Computed values

- amorphous InGaZnO4 (cooled at 3 K/ps), O vacancy (charge +1; the missing O was bonded to 3 In and 1 Zn; nearest metals In at 2.1 Å, Zn at 2.2 Å, In at 2.6 Å, In at 3.1 Å and In at 3.3 Å): HSE06 (remark: not checked against measurements; a learned potential made the glass; it may ionize in a larger cell) E_q − ½(E_(q−1) + E_(q+1)) (> 0: charge state q never stable) 0.55 eV
- H at the fcc Cu Σ5 (310)[001] symmetric tilt GB, substitutional at a Cu site 1.0 Å from the GB plane, one solute per 0.81 nm²: r2SCAN (remark: this method missed its lab check; the solute relaxes over 1 Å off that site) energy change on moving the solute from an interstitial site in bulk Cu to the segregation site 0.32 eV
- Mn at the (11-22)[1-100] symmetric tilt grain boundary of hcp Ru, areal solute density 1/0.95 nm⁻²: RPBE (remark: only its sign in r2SCAN was checked against measurements) ΔW_sep per solute atom (Rice-Wang), solute at the most stable site of either fracture surface, negative for embrittlement -0.44 eV
- (0001) face of low quartz (SiO2), initially adsorbate-free and closed by Si–O–Si linkages, with HCl adsorbed to an areal density of 3.5 nm⁻², 1.44 nm² surface cell: r²SCAN+rVV10 (remark: a rebuilt layer, which a real surface needn't reach) shift of the vacuum level from the unmodified surface, relative to the potential deep in the slab -0.49 eV
- HfO2, tetragonal, S.G. P42/nmc, epitaxially strained to the (001) plane of the polar phase at -1% biaxial strain, in its own lowest-energy orientation: r²SCAN+rVV10 average Bader charge of Hf 2.74 e, average Bader charge of O -1.37 e
- diamond (C), substitutional copper dopant (Cu_C), charge -2, spin 1/2, about Cs symmetry, nucleus: C with 4 C at 1.53 to 1.55 Å, 3.87 Å from the atom with the most spin, mean of 2 alike: PBEsol on HSE06 geometries ¹³C isotropic hyperfine parameter a_iso 17.8 MHz, dipolar part of the ¹³C hyperfine interaction, (A∥ − A_iso)/2 1.75 MHz, Voronoi atomic spin population ρ 0.014 electrons
- reaction chd* → cyclo[CH2CHCHCHCHCH]* + H* on Al-terminated RuAl(100), chd: 1,3-cyclohexadiene: harmonic transition-state theory on optB88-vdW//rev-vdW-DF2 (remark: the same calculation in rev-vdW-DF2 missed its lab check on barriers; the program warned about an electronic state) log10(k_1/s⁻¹), forward step, T = 200 °C 3.3, log10(k_1/s⁻¹), forward step, T = 300 °C 5.1, log10(k_1/s⁻¹), forward step, T = 400 °C 6.4, lg(k_rev/s⁻¹) at 300 °C, site-normalised, unit coverages 4.3, log10 of the reaction probability per incident gas molecule at 300 °C 0.0
- Sb-substituted 4H-SiC (P63mc, dopant concentration 7.6×10²⁰ cm⁻³, 1.56% of C positions), periodic array of neutral dopants, site beside 4 Si (hexagonal), at the undoped r2SCAN lattice, site symmetry 3m: r2SCAN (remark: not checked against measurements; another form is close in energy, and other methods may prefer it) interatomic distance from Sb averaged over its first nearest neighbors (1NN) 2.313 Å, min. NN distance of Sb 2.310 Å, longest bond distance from Sb to its first coordination shell 2.321 Å, Sb off-center displacement 0.01 Å, mean bond distance between the atom to be replaced and its first neighbours in the perfect host crystal 1.886 Å, average linear lattice expansion if the cell were free to relax 0.582 %
- Ir (space group Fm-3m), neutral monovacancy (v_Ir): optB86b-vdW on r²SCAN geometries (remark: not checked against measurements) formation energy E_f 1.75 eV
- single Ni adatom on Ni(111) with 1.5% in-plane biaxial compression: RPBE (remark: the same calculation in r2SCAN+rVV10 missed its lab check on metal adatoms) E_b of the adatom relative to the free atom (negative = bound) -3.116 eV
- bare TiN(100) slab, inhibitor layer of trichloro(propyl)silane (bound by Si(nPr)Cl3 → SiC3H7Cl2* + Cl*), 1.78 nm² supercell: RPBE//r²SCAN+rVV10 (remark: r2SCAN+rVV10 missed its lab check on layers' densities and losses; its electronic state is in doubt) areal density at saturation (limit: no sites left, or further molecules bound more than 0.6 eV less strongly than the first) 1.7 molecules per nm²
- the aqueous conversion of [Cd(C6H4O2)(H2O)3] (distorted square pyramidal, singlet, ligand bound by 2 phenolic O) to [Cd(C6H5O2)(OH)(H2O)] (seesaw, singlet, ligand bound by 1 phenolic O and 1 phenolic OH, protonated at coordinated phenolic O), balanced by liquid water; ligand, in any protonation state: catecholate: ωB97M-V/SMD//B3LYP-D4 with no outer waters (remark: not checked against measurements) ΔG° at 25 °C 13.7 kJ mol⁻¹